Task: estimate the r2SCAN meta-GGA result for the (102) surface of Ag2AlBSe4 (I-4).
Answer: surface energy 0.4 J/m2

Task: estimate the r2SCAN+rVV10 result for the (001) surface of MgCd2ZnSe4 (I-42m).
Answer: surface energy 0.7 J/m2

Task: estimate the r2SCAN meta-GGA result for the (100) surface of Ca3PtN (Pnma).
Answer: surface energy 0.8 J/m2

Q: What does r2SCAN meta-GGA give for the (023) surface of Pd13Si2 (P-1)?
A: The surface energy is 1.4 J/m2.

Task: estimate the r2SCAN meta-GGA result for the (111) surface of Ag8Ga7AlO16 (P1) (remark: may be polar).
Answer: surface energy 0.9 J/m2

Q: What does r2SCAN meta-GGA give for the (210) surface of HfAs2 (Pnma)?
A: The surface energy is 1.0 J/m2.

Q: What does r2SCAN+rVV10 give for the (310) surface of Nb3Au (Pm-3n)?
A: The surface energy is 2.7 J/m2.

Q: What does r2SCAN meta-GGA give for the (101) facet of Ga31 Ho1 O48 (No. 1)?
A: The surface energy is 1.3 J/m2.

Q: What does r2SCAN meta-GGA give for the (111) surface of Pt2ZnAl (Fm-3m)?
A: The surface energy is 1.4 J/m2.

Task: estimate the r2SCAN meta-GGA result for the (0001) facet of Mg1 N1 Sc2 (No. 194).
Answer: surface energy 1.1 J/m2

Q: What does r2SCAN meta-GGA give for the (001) facet of Ba4 Cu6 Dy2 Ni1 O15 (No. 38)?
A: The surface energy is 0.8 J/m2.

Q: What does DFT (PBEsol) give for the (100) facet of Ga1 Pb2 Sb1 (No. 122) (remark: perhaps lowered by a distortion)?
A: The surface energy is 0.3 J/m2.